Compound, Case, Method, Remark, Enthalpy at 298 K relative to the separated reactants [kJ/mol]
product complex of the vapor-phase ligand redistribution HfCl4 + Al(CH3)3 → Hf(CH3)Cl3 + Al(CH3)2Cl, singlet state, r2SCAN-D4//ωB97X-D3(BJ), not checked against measurements, -76.2
encounter complex of MoF6 and HN(CH3)2 in the gas-phase protolysis yielding Mo(N(CH3)2)F5 and HF, singlet state, r2SCAN-D4//ωB97X-D3(BJ), not checked against measurements, -76.7
the reactant complex of the gas-phase abstraction Ni(EtCp)2 + OH → Ni(cyclo[C(CHCH3)CHCHCHCH])(EtCp) + H2O, doublet, PW6B95-D3(BJ)//ωB97X-D3(BJ), not checked against measurements, -103.8
reactant complex (RC) of the oxidative addition Ru(CO)3(g) + HCl(g) → RuHCl(CO)3(g), singlet state, r2SCAN-D4//ωB97X-D3(BJ), not checked against measurements, -73.1
the reactant complex of the gas-phase reaction SiCl3(CH2CH2CH3) + Si(OSiH3)3 → SiCl2(CH2CH2CH3) + SiCl(OSiH3)3, "doublet; second reactant: a molecular model of an E′ centre, which is a threefold Si with an unpaired electron; surface modeled: silica", PW6B95-D3(BJ)//ωB97X-D3(BJ), not checked against measurements, -31.7
product complex of the gas-phase silylation Cu(iPr-amd) + SiH4 → Cu(SiH3) + HiPr-amd, "singlet; HiPr-amd: N,N'-diisopropylacetamidine, iPr-amd: N,N'-diisopropylacetamidinate", ωB97M-V//ωB97X-D3(BJ), not checked against measurements, -150.1
pre-reaction complex of the gas-phase ligand exchange Ni(CH2CHCH2)2 + AlCl3 → Ni(CH2CHCH2)Cl + Al(CH2CHCH2)Cl2, singlet state, ωB97M-V//ωB97X-D3(BJ), not checked against measurements, -74.3
reactant complex (RC) for the abstraction WOCl4(g) + SiCl3(g) → WOCl3(g) + SiCl4(g), S = 1/2, PBE0-D3(BJ)//ωB97X-D3(BJ), not checked against measurements; strong spin-orbit coupling is left out, -31.7
reactant complex of the gas-phase ligand exchange IrCp(CO)2 + Al(CH3)3 → Ir(CH3)(CO)2 + Al(CH3)2Cp, singlet state, r2SCAN-D4//ωB97X-D3(BJ), not checked against measurements, -59.9
pre-reaction complex of the gas-phase protolysis GaF3 + HCOOH → Ga(HCOO)F2 + HF, singlet state, PBE0-D3(BJ)//ωB97X-D3(BJ), not checked against measurements, -144.7
pre-reaction complex of the gas-phase protolysis BCl3 + H2O2 → BCl2OOH + HCl, singlet state, r2SCAN-D4//ωB97X-D3(BJ), not checked against measurements, -32.1
reactant complex of the gas-phase reaction HF + Si(OH)3(Si(OH)3) → SiH(OH)3 + SiF(OH)3, "singlet; second reactant: a molecular model of an oxygen vacancy, which is an Si-Si bond; surface modeled: silica", PBE0-D3(BJ)//ωB97X-D3(BJ), not checked against measurements, -50.2
post-reaction complex in the gas-phase reaction of HfI4 with SiCl(OSiH3)3 to give HfClI3 and SiI(OSiH3)3, singlet; second reactant: a molecular model of a chloride; surface modeled: silica, PBE0-D3(BJ)//ωB97X-D3(BJ), not checked against measurements, -30.3
the product complex of the gas-phase ligand exchange SiF4 + AlH3 → SiHF3 + AlH2F, singlet, PW6B95-D3(BJ)//ωB97X-D3(BJ), not checked against measurements, -85.4
pre-reaction complex of the gas-phase ligand exchange SiCl(CH3)3 + Al(CH3)3 → Si(CH3)4 + Al(CH3)2Cl, singlet state, ωB97M-V//ωB97X-D3(BJ), not checked against measurements, -36.2
pre-reaction complex of the gas-phase ligand exchange IrF6 + Si2H6 → IrHF5 + SiH3SiH2F, 2S + 1 = 4, r2SCAN-D4//ωB97X-D3(BJ), not checked against measurements; strong spin-orbit coupling is left out, -18.3
ligand-exchange intermediate for IrF6(g) + Al(CH3)3(g) → Ir(CH3)F5(g) + Al(CH3)2F(g), "quartet, whose only reacting bonds are the old Ir-F and the new Al-F", ωB97M-V//ωB97X-D3(BJ), not checked against measurements; strong spin-orbit coupling is left out, -251.9
ligand-exchange intermediate for Al(CH3)3(g) + AlI3(g) → Al(CH3)2I(g) + Al(CH3)I2(g), "singlet state, old and new bonds both present", r2SCAN-D4//ωB97X-D3(BJ), not checked against measurements, -105.1
product complex of the vapor-phase ligand redistribution In(CH3)3 + Al(C2H5)3 → In(C2H5)(CH3)2 + Al(C2H5)2(CH3), singlet state, PBE0-D3(BJ)//ωB97X-D3(BJ), not checked against measurements, -70.1
the reactant complex of the gas-phase ligand exchange Rh(C2H4)2(acac) + AlH3 → RhH(C2H4)2 + AlH2(acac), singlet; acac: acetylacetonate, PW6B95-D3(BJ)//ωB97X-D3(BJ), not checked against measurements, -72.4
product complex of the gas-phase silylation Al(N(CH3)2)3 + SiH4 → Al(N(CH3)2)2(SiH3) + HN(CH3)2, singlet state, PBE0-D3(BJ)//ωB97X-D3(BJ), not checked against measurements, -45.2
reactant complex (RC) of the oxidative addition RhCl(CO)(g) + N2H4(g) → Rh(NH2)2Cl(CO)(g), triplet multiplicity, PW6B95-D3(BJ)//ωB97X-D3(BJ), not checked against measurements, -93.2
intermediate of the gas-phase protolysis Ti(N(CH3)2)3Cp + HCl → Ti(N(CH3)2)2CpCl + HN(CH3)2, "singlet, whose only reacting bonds are the old Ti-N and the new H-N, off the path", PW6B95-D3(BJ)//ωB97X-D3(BJ), not checked against measurements, -80.7
an intermediate of the gas-phase ligand exchange TiBr4 + AlI3 → TiBr3I + AlBrI2, "singlet, with both the old and the new bonds", r2SCAN-D4//ωB97X-D3(BJ), not checked against measurements, -30.3